Computed values

An ordered monolayer of the phosphonic acid C11H23O3P (R-PO(OH)2 → RPO3H* + ½ H2, R = undec-10-enyl) on clean Cu(111) single-crystal surface (grafting density 3.64 molecules/nm², 1 per simulation cell) was studied in rev-vdW-DF2, where its number of gauche defects in the tails equals 0 per cell, its average number of bonds formed with the substrate equals 3 per molecule and its average distance from the adsorbate's O to the surface Cu atoms it is bonded to equals 2.16 angstrom.